Simulation summary

According to PBEsol, WV3O8 in P2/m (+3.6% shear strain between [010] and [001]) has an average nearest-neighbor distance ⟨d$_{NN}$⟩ of 1.905 Å, a d$_{min}$(W–first shell) of 1.915 Å and a maximum first-shell bond length around tungsten of 2.008 Å.

According to r2SCAN+D3(BJ), SnPtSSe3 in P3m1 (+0.75% shear strain between [0001] and [11-20]) has an average nearest-neighbor distance ⟨d$_{NN}$⟩ of 2.571 Å, a d$_{min}$(Pt–first shell) of 2.442 Å and a maximum first-shell bond length around platinum of 2.501 Å.